[r2SCAN, on the structure from PBEsol, of the electrons alone, at long wavelengths] AgAuS (silver gold sulfide) (C2/m, no. 12): refractive index in r2SCAN = 3.162, birefringence in r2SCAN = 0.065